formula; system; method; remark; segregation energy from a substitutional site in bulk Ru (negative if bound) (most stable site) [eV]
F at the Σ7 (0001) twist grain boundary in hcp Ru; one solute atom per 1.33 nm²; DFT-r2SCAN; this method missed its lab check; -1.61